Crystal  Space group  Case  experiment  Method  Result
hexagonal close-packed Re(11-20)  -  6.9 Å thick film  -  LDA  density of states within about 0.2 eV of the Fermi level 0.992 states/eV per atom
rock-salt GaN  Fm-3m  (001) surface, 8.5 Å film  bulk GaN (hexagonal, P63mc): band gap = 3.44 eV (298 K)  r²SCAN+D3(BJ)  calculated smallest direct gap 1.970 eV